First-principles data

Crystal	Symmetry	System	Method	Remark	Result
Be4CdZn3Te8	P3m1	-	SG4	-	bulk modulus B 53 GPa
MnRhCoGa	F4̄3m	-	r2SCAN meta-GGA	-	elastic tensor component C12 133.5 GPa; elastic tensor component C44 123.2 GPa; largest local magnetic moment (spin contribution) 3.502 μ_B; isotropic Poisson ratio (VRH) 0.277; longitudinal wave speed c_L in a polycrystal 5.566 km/s; S-wave velocity of the polycrystalline material 3.091 km/s
CuSnSbSe₃	P2₁/m	-	DFT (PBEsol)	-	frequency of the lowest Γ-point optical mode (negative values denote imaginary frequencies) 16.37 cm-1
Ti2RhC	R-3m	(11-20) surface, 7.4 Å film	AM05	doubtful: it includes the strain energy of another functional's geometry	E_surf 2.7 J m-2
Cs₂MnSe₂	Ibam	neutral fluorine in an interstitial position, 30-atom supercell, referenced to the pure elements	DFT-LDA	not the ground state; doubtful: it includes the strain energy of another functional's geometry	ΔE_f -3.2 eV
Zr₃Pd₂Zn	P4mm	-	r2SCAN meta-GGA	-	unit-cell edge length a 3.289 Å; c 10.25 Å
BaAg₇Zn₅	Cm	substitutional indium impurity at the silver site (next to 6 Ag, 2 Ba and 4 Zn), 1 in every 14 substituted	HSEsol	-	density of states N(E) averaged over approximately E_F ± 0.4 eV 0.298 states/eV per atom
La5In3	I4/mcm	(101) surface, 13.8 Å film	r2SCAN meta-GGA	-	work function Φ 3.2 eV
MgInBr3	Pnma	-	r2SCAN meta-GGA	-	calculated bandgap energy 2.3 eV
HgGa4P4Se	Cm	As substituting for P (site 1 of 4), 1 in 12	HSE06 hybrid DFT	-	substitutional energy 0.1 eV
MgAg₃Zn₃	-	(0001)-oriented slab, thickness t ≈ 9 Å (ordered-cell indices), Cu substitution at the outermost Ag sites	r2SCAN meta-GGA	doubtful	density of states N(E) averaged over approximately E_F ± 0.2 eV 0.467 states/eV per atom
CaSc₂Zr₃N₆	P1̄	neutral zirconium monovacancy (site 1 of 2), 36-atom supercell, referenced to the pure elements	r2SCAN meta-GGA	-	ΔE_f 5.6 eV
Nb4WAl	C2/m	-	HSE06 hybrid DFT	-	formation energy per atom -0.1 eV atom⁻¹
Sr₃CaO₄	Cmmm	substitutional phosphorus impurity at the oxygen site (next to 2 Ca and 4 Sr), 1 in every 16 substituted	HSE06 hybrid DFT	-	calculated largest spacing between adjacent energy levels near the Fermi level 1.914 eV; calculated electronic gap between occupied and empty levels 1.218 eV; total spin moment m_s of the cell 1 μ_B; largest local magnetic moment (spin contribution) 0.586 μ_B
LaPdCuSn₂	P4/nmm	-	OFR2	doubtful: it includes the strain energy of another functional's geometry	formation energy per atom -0.7 eV atom⁻¹
CaHI	P4/nmm	free-standing 2D crystal, thickness of 3 layers	r2SCAN+D3(BJ)	-	CBM depth below vacuum 2.7 eV